Calculated properties

compound & symmetry & case & method & remark & result \\
\hline
NiCo$_{2}$(0001) surface & #164 & 6.0 Å slab & vdW-DF2 & - & magnetization M 1.33 μB per atom \\
Ge$_{5}$Si$_{3}$C$_{2}$(010) surface & #8 & 5.5 Å slab & DFT (PBE) & - & electronic DOS in a window of about ±0.2 eV centered on the Fermi energy 0.347 states/eV per atom \\
Mg$_{6}$SiGe$_{2}$ & #71 & neutral interstitial H atom (H$_{\mathrm{i}}$), pure-element reservoirs, 36-atom supercell & DFT (LDA) & - & energy of formation 1.05 eV \\
Pb$_{5}$S$_{3}$SeTe(11$\bar{2}$0) surface & #160 & 4.3 Å slab & DFT (LDA) & - & calculated min. direct gap 1.470 eV \\
V$_{2}$Ti$_{2}$HfN$_{5}$ & #71 & - & PET-MAD-S 1.6 (machine-learned potential) & - & volume per atom 9.7 Å³ per atom \\
B2 AlRu(110) surface & #221 & 12.6 Å slab & SevenNet-0 (machine-learned potential) & - & specific surface energy 2.39 J/m² \\
ZrTe$_{2}$ & #164 & neutral Zr-site vacancy (V$_{\mathrm{Zr}}$), 27-atom cell, Te-rich growth conditions & SevenNet-0 (machine-learned potential) & doubtful: it includes the strain energy of another functional's geometry & energy of formation 0.79 eV \\
AlTaO4 & C2/m & (100) surface, 11.6 Å film & DFT (PBE) & - & electron affinity χ 3.69 eV \\
Si$_{2}$CGe(11$\bar{2}$0) surface & #156 & 5.1 Å slab & DFT (PBE) & - & electron work function 4.85 eV \\
SiGe$_{7}$ & #156 & B substituting for Ge (B$_{\mathrm{Ge}}$) (site 5 of 7), 1 out of 28 & PET-OMat-S (machine-learned potential) & - & substitutional energy 1.00 eV \\
Sn$_{3}$AgCd$_{2}$Sc$_{3}$ & #38 & - & SevenNet-0 (machine-learned potential) & - & enthalpy of formation -0.43 eV/atom \\
B2 SiRu & - & vanadium substituting for Si, 1 out of 16 & PW91 & - & electronic DOS in a window of about ±0.4 eV centered on the Fermi energy 0.258 states/eV per atom; spin polarization around the Fermi energy 36.15 %; cell spin magnetic moment 0.994 μ_B; maximum local spin moment 0.909 μ_B \\